According to DD-r²SCAN, the N_i defect in 3C-silicon carbide (space group F-43m, cubic) (net spin 1 μB at charge 0 and 0 μB at charge -1) (remark: a lower electronic state was found; such values missed their lab check) has a relaxation energy in charge state 0, from the equilibrium geometry of charge state -1 of 0.82 eV, a Huang–Rhys factor on the q = 0 potential energy surface, starting from the q = -1 structure of 20, an energy of the effective phonon mode at charge 0, 1D configuration coordinate for the 0/-1 transition of 39 meV, a relaxation energy in charge state -1, from the equilibrium geometry of charge state 0 of 1.07 eV, a Huang–Rhys factor on the q = -1 potential energy surface, starting from the q = 0 structure of 17 and an energy of the effective phonon mode at charge -1, 1D configuration coordinate for the 0/-1 transition of 59 meV.

At the HSE06 level, a P_N-Ca_Ga pair in gallium nitride (net spin 1 μB at charge +2 and 0 μB at charge +1, in a metastable form at charge +1) (remark: it has rearranged away from the named sites; one charge is never the lowest (negative U); such values missed their lab check) shows a relaxation energy in charge state +2, from the equilibrium geometry of charge state +1 of 0.69 eV, a Huang–Rhys factor on the q = +2 potential energy surface, starting from the q = +1 structure of 23, an energy of the effective phonon mode at charge +2, 1D configuration coordinate for the +2/+1 transition of 26 meV, a relaxation energy in charge state +1, from the equilibrium geometry of charge state +2 of 0.76 eV, a Huang–Rhys factor on the q = +1 potential energy surface, starting from the q = +2 structure of 25 and an energy of the effective phonon mode at charge +1, 1D configuration coordinate for the +2/+1 transition of 26 meV.

According to r2SCAN, a H_i-Nb_Hf pair in baddeleyite-type hafnium oxide (net spin 1 μB at charge -1 and 2 μB at charge -2, in a metastable form at charge -1) (remark: the pair isn't bound at some charges; such values missed their lab check) has a relaxation energy in charge state -1, from the equilibrium geometry of charge state -2 of 0.88 eV, a Huang–Rhys factor on the q = -1 potential energy surface, starting from the q = -2 structure of 17, an energy of the effective phonon mode at charge -1, 1D configuration coordinate for the -1/-2 transition of 46 meV, a relaxation energy in charge state -2, from the equilibrium geometry of charge state -1 of 0.83 eV, a Huang–Rhys factor on the q = -2 potential energy surface, starting from the q = -1 structure of 16 and an energy of the effective phonon mode at charge -2, 1D configuration coordinate for the -1/-2 transition of 43 meV.